Calculated properties

HSE06 run on O interstitial near SiO2 on polar-face 4H-SiC, depth 4.6 Å into 4H-SiC measured from interface 1, the (0001) Si face of 4H-SiC facing SiO2, 1 C and 1 Si bonding partners at charge 0, 3 Si at charge -2 (remark: one site in one model; a charge may be bound only by the small cell; this method missed its lab check) finished: isotropic hyperfine coupling constant A_iso of the 29Si nucleus with the most spin density, charge state -1 = -59.9 MHz
binary-encounter-Bethe (BEB) theory on G0W0 levels//ωB97X-D3(BJ) run on gaseous SiHBrI2, name: bromodiiodosilane (remark: not checked against measurements) finished: electron energy at the peak of the ionisation cross section = 56 eV
r2SCAN+rVV10//rev-vdW-DF2 run on the reaction CH2CHCHCH2* → CH2CHCHCH* + H* on Al-terminated Ni2Al3(10-11) (remark: not checked against measurements) finished: energy of reaction with all species adsorbed separately = 0.48 eV
r2SCAN+rVV10//rev-vdW-DF2 run on reaction SiH2Cl2* → SiHCl2* + H* on Si-terminated MnP-type RhSi(011) (axes b < a < c) precovered with 4.4 PF3 per nm², slab area 1.58 × 10⁻¹⁴ cm² per cell (remark: the same calculation in rev-vdW-DF2 missed its lab check on clean surfaces' barriers) finished: barrier height from the adsorbed reactant to the transition state = 0.20 eV, transition-state energy relative to the separately adsorbed products = 0.65 eV, energy of the activated complex relative to the reactant in the gas phase = -0.15 eV
r2SCAN on HSE06 geometries run on θ-Al2O3, Si atom occupying an Al lattice site, charge 0, spin 1/2, on the Al site with 4 O at a mean 1.77 Å, about C1 symmetry, nucleus: Al with 6 O at 1.82 to 2.01 Å, 3.28 Å from the atom with the most spin (remark: this charge is never the stable one; the isotropic part lacks core polarization) finished: isotropic ²⁷Al HFCC = 87.0 MHz, axial part b of the aluminum-27 hyperfine interaction (A∥ = A_iso + 2b) = 3.70 MHz
r2SCAN+rVV10 with HSE06 band edges run on rhombohedral Bi2Te3 (R-3m), Zn atom occupying a Bi lattice site (remark: this method missed its lab check) finished: q_max (stable charge states) = 0.00 e, lower end of the stable charge-state range = -1 e
HSE06 on r2SCAN geometries run on a-In2O3, In atom (bonded to 6 O; 3.41 Å from the defect) at interstitial H (charge -1; as H on metal; nearest metals In at 1.9 Å, In at 2.0 Å, In at 2.9 Å, In at 3.3 Å and In at 3.4 Å) (remark: such values missed their lab check, which had only other elements; a learned potential made the glass; the structure isn't a minimum in HSE06; usually not the lowest form at this charge) finished: ¹¹⁵In quadrupolar coupling constant C_Q = 111 MHz
r2SCAN+rVV10 run on Ge(111) with a single hydrogen atom chemisorbed on each first-layer germanium atom, etch step (*Ge)3GeH + MeOH(g) → (*Ge)3Ge(OCH3) + H2(g) (MeOH replacing H), simulation box with 1.25 nm² in-plane area finished: Ge-O distance at the transition state (a bond that the reaction forms) = 2.07 Å, H-H distance at the transition state (a bond that the reaction forms) = 1.06 Å, scissile O–H bond length in the transition structure = 1.18 Å, scissile Ge–H bond length in the transition structure = 1.99 Å, lower bound for the imaginary wavenumber at the transition state = 1190 cm-1